Simulation summary

* SnPtMo2S8 [P-6m2]: LDA density of states within about 0.4 eV of the Fermi energy 0.324 states/eV per atom
* hexagonal TiNb$_{5}$ [P$\bar{6}$m2, no. 187]: HSE06 density of states within about 0.4 eV of the Fermi energy 0.888 states/eV per atom, highest Γ-point phonon frequency of the simulation cell 289.9 cm⁻¹
* trigonal CaLaGa$_{2}$Si$_{2}$ [P$\bar{3}$m1, no. 164]: r²SCAN+SOC density of states within about 0.4 eV of the Fermi energy 0.348 states/eV per atom
* monoclinic Ag$_{2}$Cu$_{3}$ [C2/m, no. 12]: r2SCAN density of states within about 0.4 eV of the Fermi energy 0.277 states/eV per atom, highest Γ-point phonon frequency of the simulation cell 240.8 cm⁻¹
* tetragonal Cd$_{3}$HgTl$_{4}$Cl$_{4}$ [I$\bar{4}$2m, no. 121], (001) in-plane biaxial strain of +1.2%: r²SCAN+SOC (remark: doubtful) density of states within about 0.4 eV of the Fermi energy 0.092 states/eV per atom
* orthorhombic TiAgGa [Amm2, no. 38]: r2SCAN density of states within about 0.4 eV of the Fermi energy 0.690 states/eV per atom, direction-averaged Drude plasma frequency 3.676 eV, direction-averaged resistivity scaling figure of merit (ρ$_{0λ}$) 13.99 10⁻¹⁶ Ω m²
* triclinic silicon monoselenide (SiSe) [P$\bar{1}$, no. 2]: rVV10 density of states within about 0.4 eV of the Fermi energy 0.079 states/eV per atom
* rhombohedral Ca$_{2}$Mg$_{3}$Ga [R$\bar{3}$m, no. 166]: SCAN density of states within about 0.4 eV of the Fermi energy 0.585 states/eV per atom
* tetragonal Lu$_{6}$Pb$_{3}$O$_{2}$ [I4/mmm, no. 139], same cell size and shape as La$_{6}$Pb$_{3}$O$_{2}$: HSE06 (remark: doubtful: a control may not isolate what it is meant to, or may not be quite as described) density of states within about 0.4 eV of the Fermi energy 0.468 states/eV per atom
* HfTa2Ti3N6 [P-6m2]: PBEsol density of states within about 0.4 eV of the Fermi energy 0.379 states/eV per atom
* rhombohedral Pb$_{7}$Si$_{3}$C$_{4}$ [R3m, no. 160]: PBEsol density of states within about 0.4 eV of the Fermi energy 0.352 states/eV per atom
* tetragonal Pt$_{3}$RhCu$_{2}$Al$_{6}$ [I4mm, no. 107], (001) in-plane biaxial strain of +2%: PBEsol density of states within about 0.4 eV of the Fermi energy 0.363 states/eV per atom, mean in-plane stress (negative in compression) 3.655 GPa